Calculated properties

Calculations on BiGeTe3 (R-3) with r2SCAN+rVV10 yield an electron DOS mass of 0.14 mₑ, a density of states effective mass of holes mdh of 0.91 mₑ, a minimum CB to CB+1 separation ΔE_min around the CBM of 0.86 eV, a minimum directional electron effective mass of 0.11 mₑ, a m*e along the heaviest axis of 0.34 mₑ and an energy of the lowest opposite-spin conduction state above the conduction band minimum of 0.00 eV. With a calculation of effective masses (r2SCAN on HSE06's structure, without spin-orbit coupling), we obtain for AgPtPS2 (Cmc2_1) an electron DOS mass of 0.53 mₑ, a density of states effective mass of holes mdh of 0.64 mₑ, an avg. mh* of 0.55 mₑ, a minimum CB to CB+1 separation ΔE_min around the CBM of 0.31 eV, a minimum directional electron effective mass of 0.26 mₑ and a m*e along the heaviest axis of 0.53 mₑ. With r2SCAN+rVV10, we obtain for Ruddlesden–Popper Ba3Sn2O7 an electron DOS mass of 0.39 mₑ, a density of states effective mass of holes mdh of 9.17 mₑ, a minimum CB to CB+1 separation ΔE_min around the CBM of 1.65 eV, a minimum directional electron effective mass of 0.33 mₑ, a m*e along the heaviest axis of 0.61 mₑ and an energy of the lowest opposite-spin conduction state above the conduction band minimum of 0.00 eV. With DFT (r2SCAN), we obtain for BaPbO2 (C2/c) an electron DOS mass of 0.73 mₑ, a density of states effective mass of holes mdh of 1.21 mₑ, a ⟨mh*⟩ (r²SCAN) of 0.93 mₑ, a minimum CB to CB+1 separation ΔE_min around the CBM of 1.26 eV, a minimum directional electron effective mass of 0.41 mₑ and a m*e along the heaviest axis of 1.46 mₑ. Calculations on SnIrSe (Pbca) with DFT (r2SCAN) yield an electron DOS mass of 5.36 mₑ, a density of states effective mass of holes mdh of 1.45 mₑ, a ⟨mh*⟩ (r²SCAN) of 0.70 mₑ, a minimum CB to CB+1 separation ΔE_min around the CBM of 0.00 eV, a minimum directional electron effective mass of 1.41 mₑ and a m*e along the heaviest axis of 3.60 mₑ. With DFT (r2SCAN), we obtain for ilmenite-type CuVO3 (R-3) an electron DOS mass of 7.87 mₑ, a density of states effective mass of holes mdh of 14.36 mₑ, a minimum CB to CB+1 separation ΔE_min around the CBM of 0.06 eV, a minimum directional electron effective mass of 2.00 mₑ, a m*e along the heaviest axis of 5.69 mₑ and an energy of the lowest opposite-spin conduction state above the conduction band minimum of 0.00 eV. With r2SCAN+rVV10, without spin-orbit coupling, at 300 K, we obtain for CaCdSe2 (P-4m2) an electron DOS mass of 0.22 mₑ and a density of states effective mass of holes mdh of 5.34 mₑ. Calculations on wurtzite lithium chloride with r2SCAN+rVV10 yield an electron DOS mass of 0.52 mₑ, a density of states effective mass of holes mdh of 2.64 mₑ, a minimum CB to CB+1 separation ΔE_min around the CBM of 2.17 eV, a minimum directional electron effective mass of 0.52 mₑ, a m*e along the heaviest axis of 0.53 mₑ and an energy of the lowest opposite-spin conduction state above the conduction band minimum of 0.00 eV. With r2SCAN+rVV10, we obtain for zinc blende magnesium sulphide an electron DOS mass of 0.30 mₑ, a density of states effective mass of holes mdh of 6.18 mₑ, a minimum CB to CB+1 separation ΔE_min around the CBM of 4.29 eV, a minimum directional electron effective mass of 0.29 mₑ, a m*e along the heaviest axis of 0.29 mₑ and an energy of the lowest opposite-spin conduction state above the conduction band minimum of 0.00 eV. With r2SCAN+rVV10, we obtain for Tb3NS3 (Pnma) an electron DOS mass of 0.61 mₑ, a density of states effective mass of holes mdh of 1.48 mₑ, a minimum CB to CB+1 separation ΔE_min around the CBM of 0.30 eV, a minimum directional electron effective mass of 0.26 mₑ, a m*e along the heaviest axis of 1.12 mₑ and an energy of the lowest opposite-spin conduction state above the conduction band minimum of 0.00 eV. Calculations on GaAl7N8 (Cm) with a calculation of effective masses (r2SCAN on HSE06's structure, without spin-orbit coupling) yield an electron DOS mass of 0.30 mₑ, a density of states effective mass of holes mdh of 1.72 mₑ, an avg. mh* of 1.04 mₑ, a minimum CB to CB+1 separation ΔE_min around the CBM of 1.00 eV, a minimum directional electron effective mass of 0.30 mₑ and a m*e along the heaviest axis of 0.32 mₑ. With a calculation of effective masses (r2SCAN on HSE06's structure, without spin-orbit coupling), we obtain for Zn4SeS3 (I-42m) an electron DOS mass of 0.18 mₑ, a density of states effective mass of holes mdh of 2.23 mₑ, an avg. mh* of 0.78 mₑ, a minimum CB to CB+1 separation ΔE_min around the CBM of 1.21 eV, a minimum directional electron effective mass of 0.18 mₑ and a m*e along the heaviest axis of 0.18 mₑ. Calculations on CaLa2SnO6 (R-3) with DFT (r2SCAN) yield an electron DOS mass of 0.80 mₑ, a density of states effective mass of holes mdh of 3.14 mₑ, a minimum CB to CB+1 separation ΔE_min around the CBM of 0.04 eV, a minimum directional electron effective mass of 0.64 mₑ, a m*e along the heaviest axis of 1.03 mₑ and an energy of the lowest opposite-spin conduction state above the conduction band minimum of 0.00 eV. With r2SCAN+rVV10, we obtain for K2PbCr2O8 (R-3m) an electron DOS mass of 6.09 mₑ, a density of states effective mass of holes mdh of 15.34 mₑ, a minimum CB to CB+1 separation ΔE_min around the CBM of 0.00 eV, a minimum directional electron effective mass of 1.33 mₑ, an energy of the lowest opposite-spin conduction state above the conduction band minimum of 0.00 eV and an energy of the next band above the CBM at the same k-point, relative to the CBM of 0.00 eV. Calculations on Mg3Nb6O11 (P-3m1) with r2SCAN, without spin-orbit coupling, at 300 K yield an electron DOS mass of 2.80 mₑ and a density of states effective mass of holes mdh of 3.23 mₑ. Calculations on CuMgInTe3 (Cm) with r2SCAN+rVV10 yield an electron DOS mass of 0.13 mₑ, a density of states effective mass of holes mdh of 1.27 mₑ, a minimum CB to CB+1 separation ΔE_min around the CBM of 1.60 eV, a minimum directional electron effective mass of 0.13 mₑ, a m*e along the heaviest axis of 0.16 mₑ and an energy of the lowest opposite-spin conduction state above the conduction band minimum of 0.00 eV.